Computed values

| Compound | Symmetry | Theory | Enthalpy of formation [eV/atom] |
|---|---|---|---|
| HS | F-43m, no. 216 | DFT-LDA | 0.51 |
| ordered Al0.5Ga0.5P | P3m1, no. 156 | GGA-PBEsol | -0.49 |